Simulation summary

- In-Ga-Zn oxide (amorphous, 3:1:2 metal atomic ratio), In atom (bonded to 5 O at 2.07 to 2.54 Å), defect-free, quenched sample 2: HSE06 on r²SCAN geometries (remark: such values missed their lab check, which had only other elements; a learned potential made the glass) ¹¹⁵In quadrupolar coupling constant C_Q 211 MHz
- In-Ga-Zn oxide (amorphous, 2:1:2 metal atomic ratio), In atom (bonded to 5 O; 2.83 Å from the defect) at an O vacancy holding two H (charge +2; as one H on metal and a hydroxyl; the missing O was bonded to 1 In, 1 Ga and 2 Zn; nearest metals Zn at 1.8 Å, Zn at 2.0 Å, Ga at 2.2 Å, In at 2.9 Å and Zn at 3.3 Å): LAK on r²SCAN geometries (remark: such values missed their lab check, which had only other elements; a learned potential made the glass) ¹¹⁵In quadrupolar coupling constant C_Q 215 MHz
- amorphous In2O3 (a-In2O3), In atom (bonded to 6 O at 2.09 to 2.53 Å), defect-free, quenched sample 1: LAK on r²SCAN geometries (remark: such values missed their lab check, which had only other elements; a learned potential made the glass) ¹¹⁵In quadrupolar coupling constant C_Q -268 MHz
- amorphous In-Ga-Zn oxide (In:Ga:Zn = 1:1:4), In atom (bonded to 6 O; 3.87 Å from the defect) at an O vacancy (charge 0; the missing O was bonded to 1 In, 1 Ga and 1 Zn; nearest metals In at 1.1 Å, Zn at 1.8 Å, Ga at 2.9 Å, Zn at 3.1 Å and Zn at 3.3 Å): r2SCAN (remark: such values missed their lab check, which had only other elements; a learned potential made the glass) ¹¹⁵In quadrupolar coupling constant C_Q 138 MHz, electric field gradient asymmetry parameter 0.85
- In-Ga-Zn oxide (amorphous, 10:1:1 metal atomic ratio), In atom (neighbours O at 2.08, 2.11, 2.21 and 2.39 Å; H at 1.80 Å; nearest metal Ga at 3.29 Å; 1.8 Å from the defect) at interstitial H (charge -1; as H on metal; nearest metals In at 1.8 Å, In at 2.7 Å, In at 2.7 Å, In at 3.1 Å and In at 3.1 Å): LAK on r²SCAN geometries (remark: such values missed their lab check, which had only other elements; a learned potential made the glass; usually not the lowest form at this charge) ¹¹⁵In quadrupolar coupling constant C_Q -274 MHz, electric field gradient asymmetry parameter 0.62
- amorphous In-Ga-Zn oxide (In:Ga:Zn = 2:1:1), In atom (bonded to 6 O at 2.08 to 2.56 Å), defect-free, quenched sample 4: r2SCAN (remark: such values missed their lab check, which had only other elements; a learned potential made the glass) ¹¹⁵In quadrupolar coupling constant C_Q -188 MHz, electric field gradient asymmetry parameter 0.55
- low-density amorphous InGaZnO4 (5.24 g/cm³), In atom (bonded to 5 O at 2.09 to 2.35 Å), defect-free, quenched sample 7: LAK on r²SCAN geometries (remark: such values missed their lab check, which had only other elements; a learned potential made the glass; the sign means little, as η is near 1) ¹¹⁵In quadrupolar coupling constant C_Q -224 MHz
- amorphous indium zinc oxide with an atomic In:Zn ratio of 1:5, In atom (bonded to 5 O; 2.91 Å from the defect) at interstitial H (charge -1; as a hydroxyl; nearest metals Zn at 2.4 Å, Zn at 2.5 Å, In at 2.6 Å, Zn at 2.7 Å and In at 2.9 Å): HSE06 on r²SCAN geometries (remark: such values missed their lab check, which had only other elements; a learned potential made the glass; it may ionize in a larger cell; metals trap two of the electrons, and in HSE06 such forms are almost never as stable as charge +1) ¹¹⁵In quadrupolar coupling constant C_Q -177 MHz
- amorphous indium gallium oxide with an atomic In:Ga ratio of 1:1, In atom (with a share of the trapped electrons; neighbours O at 2.17, 2.21, 2.23 and 2.29 Å; nearest metal In at 2.87 Å; 1.83 Å from the defect) at an O vacancy (charge 0; the missing O was bonded to 2 In and 1 Ga; nearest metals In at 1.6 Å, In at 1.8 Å, Ga at 2.2 Å, Ga at 3.6 Å and Ga at 3.7 Å): HSE06 on r²SCAN geometries (remark: such values missed their lab check, which had only other elements; a learned potential made the glass) ¹¹⁵In quadrupolar coupling constant C_Q -288 MHz, electric field gradient asymmetry parameter 0.68
- In-Ga-Zn oxide (amorphous, 2:2:1 metal atomic ratio), In atom (bonded to 6 O at 2.10 to 2.35 Å), defect-free, quenched sample 8: r²SCAN with semicore states (remark: such values missed their lab check, which had only other elements; a learned potential made the glass) ¹¹⁵In quadrupolar coupling constant C_Q -146 MHz
- amorphous In-Zn oxide (In:Zn = 1:3), In atom (bonded to 5 O; 3.14 Å from the defect) at an O vacancy holding one H (charge +1; as H on metal; the missing O was bonded to 1 In and 3 Zn; nearest metals In at 1.9 Å, Zn at 2.0 Å, Zn at 2.0 Å, Zn at 2.3 Å and Zn at 3.4 Å): LAK on r²SCAN geometries (remark: such values missed their lab check, which had only other elements; a learned potential made the glass; includes a lasting rearrangement of the glass) ¹¹⁵In quadrupolar coupling constant C_Q 293 MHz
- amorphous In-Ga oxide (In:Ga = 3:1), In atom (bonded to 6 O; 3.74 Å from the defect) at interstitial H (charge -1; as a hydroxyl; nearest metals In at 2.6 Å, In at 2.6 Å, In at 2.6 Å, In at 2.8 Å and In at 3.1 Å): LAK on r²SCAN geometries (remark: such values missed their lab check, which had only other elements; a learned potential made the glass; it may ionize in a larger cell; metals trap two of the electrons, and in HSE06 such forms are almost never as stable as charge +1; includes a lasting rearrangement of the glass) ¹¹⁵In quadrupolar coupling constant C_Q 200 MHz